crystal & system & method & remark & result \\
\hline
amorphous Si3N4 with 4.3 NH2 and 4.3 NH per nm² & etch step (*N)3Si(NH2) + HCl(g) → (*N)3SiCl + NH3(g) (HCl replacing NH2), at the Si that starts bonded to N at 1.72, N at 1.75, N at 1.77 and N at 1.77 Å, whose 1.72 Å bond breaks, 1.16 nm² cell & r2SCAN+rVV10 & this method missed its lab check on barriers; a higher saddle may lie on the way; its edge-sharing tetrahedra may be unusually reactive; one patch of a glass that a learned potential made; one site of one small amorphous model; the saddle covers only a later part of the step; the saddle covers only part of the step; the surface is metastable, as it has a lower form & energy barrier for the back reaction from the adsorbed product complex 1.46 eV \\
gaseous GeCl2(NEt2) & name: dichloro(diethylamido)germanium & G0W0@ωB97X-D3(BJ)//ωB97X-D3(BJ) & not checked against measurements & BE of occupied level 1 (levels counted from the highest, degeneracies grouped) 8.4 eV; BE of occupied level 2 (levels counted from the highest, degeneracies grouped) 9.1 eV; BE of occupied level 3 (levels counted from the highest, degeneracies grouped) 9.9 eV; BE of occupied level 4 (levels counted from the highest, degeneracies grouped) 11.4 eV; BE of occupied level 5 (levels counted from the highest, degeneracies grouped) 11.6 eV; BE of occupied level 6 (levels counted from the highest, degeneracies grouped) 11.7 eV \\
Si$_{0.5}$Ge$_{0.5}$(100)-2×1 with one Cl saturating the dangling bond of each dimer atom & etch step (*Ge)GeCl3 → *GeCl + GeCl2(g) (GeCl2 leaving; once the site has reacted with 2 HCl), reacting Ge with initial Ge–Cl 2.15, 2.15, 2.16 Å and Ge–Ge 2.49 Å, 2.15 Å and 2.49 Å bonds cleaved, 1.22 nm² supercell & HSE06-D3(BJ)//r2SCAN+rVV10 with a ωB97M-V cluster correction & r2SCAN+rVV10 missed its lab check on barriers; includes the strain of a crowded layer; may include the relief of strain in an etched pit; one random arrangement of the alloy & energy barrier for the back reaction from the adsorbed product complex 1.08 eV \\
Ge–O scission reaction between HF and a water-solvated germanium silicate cluster (GeF$_{3}$-OSi(OH)$_{3}$) & 3 extra explicit H2O, [etchant] = 1 M, associative pathway & r2SCAN-D4/SMD//B3LYP-D4 & this method missed its lab check & activation free energy at 25 °C (largest rise from the reactants or any earlier minimum) 44.1 kJ mol⁻¹; log10 of the Eyring rate constant per bond (s⁻¹) at 25 °C and 1 M etchant 5.1 \\